Computed values

With HSEsol, we obtain for Li₃PSe₂S₂ (Fmm2, No. 42) a calculated energy band gap of 3.21 eV.
Calculations on a (110)-oriented surface of intermetallic BaMnAu₂ (P4/mmm, No. 123) (9.7 Å film) with RPBE yield a calculated energy band gap of 0.00 eV.
With HSE06@PBE, we obtain for a two-dimensional crystal of ordered AsSbSe₀.₅Te₂.₅ a calculated energy band gap of 0.67 eV.
When bulk KF (rocksalt, Fm-3m) is measured, the band gap is 10.7 eV. Calculations on a (001)-oriented surface of potassium fluoride (KF) (Fm-3m, No. 225) (16.3 Å film) with HSE06@PBE yield a calculated energy band gap of 7.11 eV.